1. C18H8Cl4O2 [C2/c]: HSE06 theoretical lowest direct bandgap 3.91 eV, theoretical E_g (with SOC) 3.71 eV
2. SrPaCl6 [#148]: HSE06 theoretical lowest direct bandgap 3.38 eV
3. Y2H4Se [#166]: HSE06 theoretical lowest direct bandgap 2.21 eV, theoretical E_g (with SOC) 1.92 eV
4. AgSbSCl2 [#63]: HSE06 theoretical lowest direct bandgap 1.71 eV, theoretical E_g (with SOC) 1.66 eV, theoretical E_g^dir (with SOC) 1.66 eV
5. BaHo2NiO5 [#71]: r2SCAN+U (remark: 4f levels left out) theoretical lowest direct bandgap 2.97 eV
6. Fr2PdS2 [Immm]: HSE06 theoretical lowest direct bandgap 2.62 eV, theoretical E_g (with SOC) 2.06 eV, theoretical E_g^dir (with SOC) 2.61 eV
7. Li4CrReO6 [#5]: HSE06 theoretical lowest direct bandgap 1.78 eV
8. Rb2Ba2UO6 [#12]: HSE06 theoretical lowest direct bandgap 4.13 eV, theoretical E_g (with SOC) 3.82 eV, theoretical E_g^dir (with SOC) 3.82 eV
9. Al10Ge2O19 [#36]: HSE06 theoretical lowest direct bandgap 4.21 eV, theoretical E_g (with SOC) 4.16 eV
10. CrUF6 [C2/m]: r2SCAN+U theoretical lowest direct bandgap 0.91 eV, theoretical E_g (with SOC) 0.84 eV
11. K2AgPaSe4 [P2/m]: HSE06 theoretical lowest direct bandgap 1.64 eV, theoretical E_g (with SOC) 1.37 eV, theoretical E_g^dir (with SOC) 1.42 eV
12. MnTiO4 [#66]: HSE06 theoretical lowest direct bandgap 3.25 eV
13. C2H7N5O4 [#14]: HSE06 theoretical lowest direct bandgap 3.62 eV, theoretical E_g (with SOC) 3.54 eV
14. weinschenkite (YPO4·2H2O): HSE06 theoretical lowest direct bandgap 7.85 eV, theoretical E_g (with SOC) 7.81 eV
15. Na3Li3CoBr8 [#166]: HSE06 theoretical lowest direct bandgap 3.90 eV
16. TlMnVSe3 [#63]: HSE06 theoretical lowest direct bandgap 0.14 eV